Calculated properties

Within rev-vdW-DF2, the reaction Ru(acac)2* → Ru(CH3C(O)CC(CH3)O)(acac)* + H* on Al-terminated RuAl(100) (acac: acetylacetonate) (remark: this method missed its lab check; the barrier may be too low, as DFT didn't follow the whole path) is found to have an activation energy from the adsorbed reactant of 1.96 eV.
Within RPBE//rev-vdW-DF2, the surface reaction Al(CH3)BrCl* → Al(CH3)Br* + Cl* on the Al-terminated γ-TiAl(110) surface is found to have an activation energy from the adsorbed reactant of 0.21 eV and an E_a,app (from the gas-phase reactant) of -0.76 eV.
Within optB88-vdW//rev-vdW-DF2, the decomposition step of surface-bound cyclic CCCH2CHCCHCHCH2 to cyclic CCCH2CHCCCHCH2 plus adsorbed H on Rh(211) (remark: the same calculation in rev-vdW-DF2 missed its lab check) is found to have an activation energy from the adsorbed reactant of 0.31 eV.
the reaction SiHCH3* → CH3* + SiH* on Si/Ti-terminated C54-TiSi2(131) (axes a < b < c) was studied in optB88-vdW//rev-vdW-DF2 (remark: the same calculation in rev-vdW-DF2 missed its lab check), where its activation energy from the adsorbed reactant equals 0.76 eV.
HCOOH(a) → CHOH(a) + O(a) on the Ru(0001) facet was studied in rev-vdW-DF2 (remark: this method missed its lab check), where its activation energy from the adsorbed reactant equals 0.59 eV and its E_a,app (from the gas-phase reactant) equals -0.25 eV.
MoI2* → MoI* + I* on Mo(110) already carrying 6.2 × 10¹⁴ O adatoms/cm² (1.12 nm² surface supercell) was studied in optB88-vdW//rev-vdW-DF2 (remark: the same calculation in rev-vdW-DF2 missed its lab check on clean surfaces' barriers; the layer rearranges into a higher form than its reference, and a lower one may exist), where its activation energy from the adsorbed reactant equals 0.41 eV, its reverse activation barrier from the separately adsorbed products equals 0.08 eV and its difference in gas-referenced transition-state energy between the covered and clean surfaces (covered − clean) equals 1.29 eV.
H atom transfer from adsorbed CH2NH2 to the Si-terminated CoSi2(111) surface, leaving CH2NH* was studied in rev-vdW-DF2 (remark: this method missed its lab check), where its activation energy from the adsorbed reactant equals 1.03 eV.
SiH2Cl2(ads) → SiH2Cl(ads) + Cl(ads) on CoSi(100) with mixed Co/Si termination was studied in r2SCAN+rVV10//rev-vdW-DF2 (remark: the same calculation in rev-vdW-DF2 missed its lab check; it probably has a faster way to split; the slab's lower magnetic state isn't used), where its activation energy from the adsorbed reactant equals 0.46 eV and its E_a,app (from the gas-phase reactant) equals -1.42 eV.
Within r2SCAN+rVV10//rev-vdW-DF2, cleavage of adsorbed cyclo[CH(SiH)CHCHCHCH] into adsorbed cyclopentadienyl and adsorbed SiH on the mixed Ni/Si-terminated NiSi(111) surface (remark: the same calculation in rev-vdW-DF2 missed its lab check) is found to have an activation energy from the adsorbed reactant of 0.57 eV.
the reaction Mo(HF)NF2* → MoNF2* + HF* on Mo/N-terminated β-Mo2N(001) was studied in r2SCAN+rVV10//rev-vdW-DF2 (remark: the same calculation in rev-vdW-DF2 missed its lab check), where its activation energy from the adsorbed reactant equals 0.36 eV.
the surface step BHOC(CH3)(CHC(CH3)(O))* → BOC(CH3)(CHC(CH3)(O))* + H* on the Ir(211) surface was studied in rev-vdW-DF2 (remark: this method missed its lab check), where its activation energy from the adsorbed reactant equals 0.35 eV.
CH2CO(a) → CH2C(a) + O(a) on the Co(0001) facet was studied in r2SCAN+rVV10//rev-vdW-DF2 (remark: the same calculation in rev-vdW-DF2 missed its lab check), where its activation energy from the adsorbed reactant equals 0.75 eV and its E_a,app (from the gas-phase reactant) equals -0.71 eV.